Simulation summary

| Crystal | System | Functional | Result |
|---|---|---|---|
| reactant adduct in the vapor-phase ligand-exchange step Ta(CH<sub>3</sub>)F<sub>4</sub> + Al(CH<sub>3</sub>)<sub>3</sub> → Ta(CH<sub>3</sub>)<sub>2</sub>F<sub>3</sub> + Al(CH<sub>3</sub>)<sub>2</sub>F | singlet | ωB97X-D3(BJ) | Ta–F distance (bond broken in the reaction) 1.95 Å; MBO of the Ta–F bond that breaks in the reaction 0.74; Al–C distance (bond broken in the reaction) 1.98 Å; MBO of the Al–C bond that breaks in the reaction 1.02; Ta–C distance (bond formed in the reaction) 3.74 Å; MBO(Ta–C) for the bond formed during the reaction 0.04 |
| the gas-phase ligand exchange TaF5 + GeH4 → TaHF4 + GeH3F | - | ωB97X-D3(BJ) | reacting Ta-F bond length in reactant 1 1.85 Å; MBO(Ta–F) for the reacting bond in the first reactant 1.07; Hirshfeld atomic charge on tantalum in reactant 1 1.04 e; d(Ge–H) of the reacting bond in the second reactant 1.53 Å; second-reactant Mayer bond order for the Ge–H bond that undergoes reaction 0.96; Ge Hirshfeld charge (reactant 2) 0.24 e |